Within PBEsol, Ca2Al3Ga5 (space group Pm) is found to have a near-Fermi-level density of states (DOS, window half-width ≈ 0.2 eV) of 0.217 states/eV per atom and a ΔE vs. C222 order of 28.22 meV per atom.

Within r2SCAN, Ge2 Ni1 Ti2 (space group C2/m) is found to have a near-Fermi-level density of states (DOS, window half-width ≈ 0.2 eV) of 0.632 states/eV per atom.

P1 Sc4 Se3 (space group I4/mmm) was studied in HSE12s+SOC, where its near-Fermi-level density of states (DOS, window half-width ≈ 0.2 eV) equals 0.336 states/eV per atom.

Au3 In2 Ni4 (space group C2/m) was studied in PBEsol, where its near-Fermi-level density of states (DOS, window half-width ≈ 0.2 eV) equals 0.521 states/eV per atom.

Within LDA, Ni3Li (space group I4/mmm) is found to have a near-Fermi-level density of states (DOS, window half-width ≈ 0.2 eV) of 1.171 states/eV per atom, a spin polarization near the Fermi level of -38.88 % and a largest atomic spin magnetic moment of 0.506 Bohr magnetons.

Within WC, Heusler MnCo2Si (space group Fm-3m) (-0.8% biaxial strain in the (001) plane) is found to have a near-Fermi-level density of states (DOS, window half-width ≈ 0.2 eV) of 0.305 states/eV per atom, a ⟨v$_{F}$⟩ of 5.083 10⁵ m/s, a spin polarization near the Fermi level of 97.74 % and a largest atomic spin magnetic moment of 2.853 Bohr magnetons. In the lab, unstrained MnCo2Si (Heusler, Fm-3m) shows an ordered moment of 3.57 μB (for Mn).

Within OFR2, Al2 Mn1 Ru3 (space group P4/mmm) (lattice parameters set to MnCo$_{3}$Al$_{2}$ values) is found to have a near-Fermi-level density of states (DOS, window half-width ≈ 0.2 eV) of 0.537 states/eV per atom, a spin polarization near the Fermi level of 33.14 % and a largest atomic spin magnetic moment of 2.153 Bohr magnetons.

Within r2SCAN, B1 Pt6 Sc2 (space group Fm$\bar{3}$m) (remark: doubtful: the average over energy may be far from the value at the Fermi level itself, and can even change the other way) is found to have a near-Fermi-level density of states (DOS, window half-width ≈ 0.2 eV) of 0.674 states/eV per atom.